Simulation summary

Compound; Case; Method; Remark; Result
Si(100)-(2×1) saturated with coadsorbed NH2 and H (one of each per dimer, NH2 in a same-side arrangement along the row); etch step (*Si)2(*SiH)Si(NH2) + HF(g) → (*Si)2(*SiH)SiF + NH3(g) (HF replacing NH2), 1.18 nm² surface cell; transition-state theory on r2SCAN+rVV10; this method missed its lab check on barriers; "log10 of the rate of crossing the barrier in s⁻¹ (from the gas at 1 Torr, per free site, 600 °C) 3.9; log10 of the rate constant of crossing the barrier in s⁻¹ (from the adsorbed state, 25 °C) 5.0; log10 of the rate constant of crossing the barrier in s⁻¹ (from the adsorbed state, 250 °C) 8.2; log10 of the rate constant of crossing the barrier in s⁻¹ (from the adsorbed state, 600 °C) 9.9"
α-cristobalite SiO2(101) surface with a single-silanol density of 4.9 nm⁻²; "reaction O-GaMe2* + H2O → O-GaMe(OH)* + CH4 (co-reactant's ligand exchange; following O-H* + GaMe3 → O-GaMe2* + CH4; the grafted Ga is bonded to one O and one OH of the surface), 1.63 nm² surface cell"; transition-state theory on HSE06-D3(BJ)//r2SCAN+rVV10; r2SCAN+rVV10 missed its lab check on barriers; "log10 of the rate of crossing the barrier in s⁻¹ (from the gas at 1 Torr, per free site, 200 °C) -2.0; log10 of the rate of crossing the barrier in s⁻¹ (from the gas at 1 Torr, per free site, 300 °C) -1.5; log10 of the rate of crossing the barrier in s⁻¹ (from the gas at 1 Torr, per free site, 400 °C) -1.0; log10 of the rate constant of crossing the barrier in s⁻¹ (from the adsorbed state, 100 °C) -3.7; log10 of the rate constant of crossing the barrier in s⁻¹ (from the adsorbed state, 200 °C) -0.5; log10 of the rate constant of crossing the barrier in s⁻¹ (from the adsorbed state, 300 °C) 1.5"
Si0.5Ge0.5(100)(2×1)-H with all dimer atoms singly H-terminated; reaction Si-H* + AlMe3 → Si-AlMe2* + CH4 (ligand exchange on a hydrogen-ended surface), 1.22 nm² surface cell; transition-state theory on HSE06-D3(BJ)//r2SCAN+rVV10; "not checked against measurements; one random arrangement of the alloy"; "log10 of the rate of crossing the barrier in s⁻¹ (from the gas at 1 Torr, per free site, 100 °C) -4.6; log10 of the rate of crossing the barrier in s⁻¹ (from the gas at 1 Torr, per free site, 200 °C) -3.6; log10 of the rate of crossing the barrier in s⁻¹ (from the gas at 1 Torr, per free site, 300 °C) -2.8; log10 of the rate of crossing the barrier in s⁻¹ (from the gas at 1 Torr, per free site, 400 °C) -2.3; log10 of the rate constant of crossing the barrier in s⁻¹ (from the adsorbed state, 100 °C) -0.1; log10 of the rate constant of crossing the barrier in s⁻¹ (from the adsorbed state, 200 °C) 2.5"
a-Si3N4 with 4.3 NH2/nm² and 4.3 NH/nm²; etch step (*N)2(*NH)SiF + H2O(g) → (*N)(*NH)SiF(OH) + *NH (H2O breaking the Si-N back bond (to *N)), Si site with initial bond lengths Si-F 1.61 Å and Si-N 1.70, 1.78, 1.82 Å, breaking the 1.82 Å bond, 1.16 nm² cell; transition-state theory on r2SCAN+rVV10; "this method missed its lab check on barriers; its edge-sharing tetrahedra may be unusually reactive; one patch of a glass that a learned potential made; one site of one small amorphous model; the surface is metastable, as it has a lower form"; "log10 of the rate of crossing the barrier in s⁻¹ (from the gas at 1 Torr, per free site, 250 °C) -5.0; log10 of the rate of crossing the barrier in s⁻¹ (from the gas at 1 Torr, per free site, 600 °C) -2.4; log10 of the rate constant of crossing the barrier in s⁻¹ (from the adsorbed state, 25 °C) -11.2; log10 of the rate constant of crossing the barrier in s⁻¹ (from the adsorbed state, 250 °C) -1.5; log10 of the rate constant of crossing the barrier in s⁻¹ (from the adsorbed state, 600 °C) 3.6"
otherwise H-covered 4H-SiC(0001); reaction SiCl2(g) + CH3* → CH2(SiHCl2)* (insertion in a surface bond) at a surface Si atom, a neighbouring Si bears H, 0.98 nm² cell; transition-state theory on RPBE//r2SCAN+rVV10; not checked against measurements; "log10 of the rate of crossing the barrier in s⁻¹ (from the gas at 1 Torr, per free site, 1100 °C) -6.1; log10 of the rate of crossing the barrier in s⁻¹ (from the gas at 1 Torr, per free site, 1350 °C) -4.8; log10 of the rate of crossing the barrier in s⁻¹ (from the gas at 1 Torr, per free site, 1600 °C) -3.8"